Simulation summary

PBEsol + Kubo-Greenwood gives random substitution of aluminum by copper in Al (Fm-3m, #225) (25.0 defects per 100 lattice sites, static lattice, directionally averaged) a ρ_0 of 14.1 micro-ohm cm and a residual electrical resistivity normalized by defect concentration of 0.56 μΩ cm per % of sites.

PBEsol + Kubo-Greenwood predicts that randomly located lanthanum vacancy defects (V_La) in LaSi2 (I41/amd, #141) (mean over directions with stationary atoms, defect-to-lattice-site ratio 6.2:100, or 19% of the lanthanum positions) (remark: from only two cells) has a ρ_0 of 55.0 micro-ohm cm and a residual electrical resistivity normalized by defect concentration of 8.8 μΩ cm per % of sites.

r²SCAN + Kubo-Greenwood on PBEsol geometries predicts that antisite mixing between the sublattices of MoSi2 (I4/mmm, #139) (LRO parameter S = 0.76 (S = 1 ordered, S = 0 random), ferromagnetic starting moments, static lattice, direction-averaged, two-current model with spin channels in parallel) (remark: not checked against measurements; the true value may be far higher, owing to localization; the host has few or slow carriers, so it may be off severalfold; run without spin, though such a defect may be magnetic; this functional tends to overestimate metals' moments; relaxed without spin) has a ρ_0 of 435 micro-ohm cm.

r²SCAN + Kubo-Greenwood on PBEsol geometries predicts that random substitution of scandium by aluminum in AlSc2 (P63/mmc, #194) (mean over directions with stationary atoms, defect-to-lattice-site ratio 5.9:100, or 9% of the scandium positions) has a ρ_0 of 130 micro-ohm cm and a residual electrical resistivity normalized by defect concentration of 22 μΩ cm per % of sites.

PBEsol + Kubo-Greenwood gives randomly placed Si atoms on Al sites in RuAl (Pm-3m) (25.0 per 100 lattice sites, or 50% of the Al sites, atoms at rest, averaged over directions) a ρ_0 of 8.2 micro-ohm cm and a residual electrical resistivity normalized by defect concentration of 0.33 μΩ cm per % of sites.

PBEsol + Kubo-Greenwood gives random substitution of nitrogen by sulfur in NZr (Fm-3m, #225) (mean over directions with stationary atoms, defect-to-lattice-site ratio 12.0:100, or 24% of the nitrogen positions) a ρ_0 of 46.7 micro-ohm cm and a residual electrical resistivity normalized by defect concentration of 3.9 μΩ cm per % of sites.

LDA + Kubo-Greenwood on PBEsol geometries gives random substitution of iridium by antimony in Ir (Fm-3m, #225) (12.0 defects per 100 lattice sites, static lattice, directionally averaged) a ρ_0 of 56.9 micro-ohm cm and a residual electrical resistivity normalized by defect concentration of 4.7 μΩ cm per % of sites.

r²SCAN + Kubo-Greenwood on PBEsol geometries gives a-Co35Mo65 (melt-quenched, ferromagnetic initial moments, static lattice, two-current model) (remark: the same calculation in PBEsol missed its lab check on glasses; spin mixing could raise it; this functional tends to overestimate metals' moments; a learned potential made the glass) a zero-temperature resistivity of 111 micro-ohm cm.

r²SCAN + Kubo-Greenwood on PBEsol geometries gives random substitution of ruthenium by chlorine in Ru (P63/mmc, #194) (3.1 defects per 100 lattice sites, static lattice, directionally averaged) a ρ_0 of 27.5 micro-ohm cm and a residual electrical resistivity normalized by defect concentration of 8.8 μΩ cm per % of sites.

LDA + Kubo-Greenwood on PBEsol geometries predicts that random substitution of nitrogen by fluorine in HfN (Fm-3m, #225) (mean over directions with stationary atoms, defect-to-lattice-site ratio 2.9:100, or 6% of the nitrogen positions) has a ρ_0 of 28.2 micro-ohm cm and a residual electrical resistivity normalized by defect concentration of 9.8 μΩ cm per % of sites.

LDA + Kubo-Greenwood on PBEsol geometries predicts that randomly placed Al vacancies in Zr3Al (Pm-3m) (5.8 per 100 lattice sites, or 23% of the Al sites, atoms at rest, averaged over directions) (remark: the extrapolation to zero broadening is over 20% unsure; may be somewhat high, as the method gives the perfect crystal a resistivity too) has a ρ_0 of 50.8 micro-ohm cm and a residual electrical resistivity normalized by defect concentration of 8.8 μΩ cm per % of sites.

r²SCAN + Kubo-Greenwood on PBEsol geometries predicts that randomly distributed O interstitials in Si2V (P6222, #180) (5.8 per 100 host sites, ferromagnetic initial configuration, static lattice, directionally averaged, two-current model) (remark: not checked against measurements; spin mixing could raise it; the host has few or slow carriers, so it may be off severalfold; some moments ended antiparallel, which may not be the lowest order; the interstitials may not be on their most stable site; another site could change it twofold or more; not fully relaxed; this functional tends to overestimate metals' moments) has a ρ_0 of 240 micro-ohm cm and a residual electrical resistivity normalized by defect concentration of 41 μΩ cm per % of sites.

LDA + Kubo-Greenwood on PBEsol geometries predicts that randomly located aluminum vacancy defects (V_Al) in AlNb3 (Pm-3n, #223) (mean over directions with stationary atoms, defect-to-lattice-site ratio 6.2:100, or 25% of the aluminum positions) (remark: the lattice partly rebuilt itself on relaxing; not fully relaxed) has a ρ_0 of 80.8 micro-ohm cm and a residual electrical resistivity normalized by defect concentration of 13 μΩ cm per % of sites.